Calculated properties

Al4Mn4Si3Ge (space group I4mm)
functional: DFT (PBEsol)
incompressibility: 148 GPa

La4Se3SCl4 (space group Pm)
functional: DFT (PBEsol)
incompressibility: 72 GPa